Simulation summary

Sc3ZnO (space group Pm-3m), spin-orbit: if heavy
functional: linear response in r2SCAN
electron-phonon mass enhancement parameter λ at the r2SCAN level, after any spin-orbit coupling correction: 0.20

rutile tin dioxide
functional: DFT-HSE06
formation enthalpy: -1.69 eV per atom
experiment: formation enthalpy -138.8 kcal/mol (rutile)

SiTe2 (space group Ibam)
functional: DFT-r2SCAN
theoretical density: 4.17 g/cm3
signed distance to the hull of all other phases (positive above): 24 meV atom⁻¹
atomization energy per atom: 3.15 eV per atom
experiment: SiTe2 (phase not stated): density 4.39 g/cm³

MgIn2GeN4 (space group Pc, No. 7)
functional: r2SCANh
calculated direct band gap: 2.07 eV
calculated E_gap with SO coupling: 2.07 eV
theoretical density: 5.92 g/cm3
signed distance to the hull of all other phases (positive above): 12 meV atom⁻¹

MgBe3Te4 (space group I-42m, No. 121), carriers: holes
functional: PBEsol, with HSE06's band energies
hole mobility along the highest-mobility axis (full matrix elements): 220 cm²/(V s)
in-plane hole mobility (ab plane of a tetragonal, trigonal or hexagonal crystal): 220 cm²/(V s)
μh along c (tetragonal, trigonal or hexagonal): 200 cm²/(V s)
weighted hole mobility μ(m*_DOS/me)^(3/2): 78 cm²/(V s)
momentum relaxation time τm for holes: 66 fs
magnitude of the thermoelectric power α for hole doping of 10¹⁸ cm⁻³ within that model: 380 μV/K

Cs2BeTiO4 (space group F-43m)
functional: DFT-r2SCAN
V/N: 16.3 Å3/atom

ScTa3O6 (space group P-62m, No. 189)
functional: DFT-r2SCAN
theoretical density: 9.51 g/cm3
signed distance to the hull of all other phases (positive above): 58 meV atom⁻¹
atomization energy per atom: 7.40 eV per atom

Hf3VB8 (space group P6/mmm, No. 191)
functional: DFT-r2SCAN
total magnetic moment per atom: 0.00 Bohr magnetons per atom

CsLiGa2Se2Cl4 (space group P1)
functional: DFT-HSE06
formation enthalpy: -1.42 eV per atom

LiZnGe2N4 (space group I-4, No. 82)
functional: r2SCAN+rVV10
V/N: 11.1 Å3/atom

ZrRuOsSi (space group P4/nmm, No. 129), temperature: 300, bands: hse06, carriers: holes, doping: 19
functional: perturbation theory (r2SCAN)
high-frequency dielectric constant used as input to AMSET: 25.8

Ga2As2HBr (space group R3m, No. 160)
functional: r2SCAN+rVV10
V/N: 22.3 Å3/atom

Re3Os4Pt (space group P-6m2)
functional: time-dependent r2SCAN
main EELS peak energy (TDDFT): 30.5 eV

Ti2Pt2SnSi (space group I-42d), temperature: 300
functional: Boltzmann equation in PET-OMat, on a structure that the potential relaxed and DFT didn't
κC/(κP + κC) at 300 K (phonon BTE, ML potential): 2.30 %
proportion of heat-carrying phonon scattering due to 4-phonon interactions at 300 K (Peierls-Boltzmann equation, machine-learning force field): 3.2 %
MFP below which phonons contribute 50% of κ_lat at 300 K (ML potential, BTE): 119.7 nm
lattice contribution to the a-axis thermal conductivity at 300 K (MLFF + BTE): 14.84 W m⁻¹ K⁻¹
BTE-calculated LTC along the b axis at 300 K using a machine-learning force field (MLFF): 14.84 W m⁻¹ K⁻¹
c-axis lattice thermal conductivity at 300 K from the Boltzmann transport equation with a machine-learned potential: 13.64 W m⁻¹ K⁻¹

trifluoramine oxide (space group R3m, No. 160)
functional: DFT-HSE06
calculated Eg: 7.30 eV

ordered NiW0.5Mo0.5Se2Cl2 (space group P-6m2, No. 187)
functional: r2SCAN+rVV10
shear modulus G: 25 GPa
elastic modulus (E): 63 GPa

Li2CuSb (space group P4/nmm), (201) surface
functional: DFT-r2SCAN
surface energy σ: 0.53 J/m^2

TmCuMgS3 (space group R3m)
functional: r2SCAN+rVV10
formation enthalpy: -1.61 eV per atom

LiAl2Ti2NbO10 (space group Amm2, No. 38)
functional: DFT-r2SCAN
remark: without LO-TO splitting
top zone-centre optical mode: 876 1/cm

rutile chromium dioxide (space group P4_2/mnm, No. 136), double counting: following, bands: r2scan, kelvin: 600
functional: r2SCAN+DMFT at 600 K, paramagnetic, with an assumed rate for phonons
DMFT-calculated specific electrical resistance at 600 K: 539 μΩ-cm
DFT+DMFT thermopower S(600 K): 13 μV/K

ScTc2 (space group Fd-3m, No. 227)
functional: DFT-r2SCAN
total magnetic moment per atom: 0.00 Bohr magnetons per atom

RbCrVO3F3 (space group P3, No. 143)
functional: r2SCAN+U
bulk modulus K: 50 GPa

Ac2O2Te (space group I4/mmm, No. 139)
functional: r2SCAN+rVV10
bulk modulus K: 68 GPa

Ba7Ca2Mn5O20 (space group C2, No. 5)
functional: r2SCAN+U
largest site-resolved magnetic moment: 2.56 μ_B
Js: 0.00 T
min(E_non-FM) − EFM: -12 meV per magnetic atom